Sc$_{4}$C$_{2}$SbAs in Amm2 was studied in PET-OMat-S (machine-learned potential), where its V/N equals 17.3 A^3/atom.